When Ta7Rh6 [R-3m] is calculated with MACE-MPA-0 (machine-learned potential), the shear modulus (Hill average) is 70.97 GPa, the Young's modulus (Hill average) is 191.6 GPa, the elastic constant C11 is 328.7 GPa, the elastic constant C12 is 147.0 GPa, the elastic constant C13 is 152.2 GPa and the elastic constant C33 is 361.0 GPa.

We ran r²SCAN on Hf3FeRh2 [P4/mmm, No. 123] and found that its net moment is 0.22 μB per atom.